Calculated properties

formula, symmetry, case, functional, computed band gap [eV]
ordered Sn0.5Ge3.5C, "I-4m2, tetragonal", +2% biaxial strain in the (100) plane, GFN1-xTB (tight binding), 0.00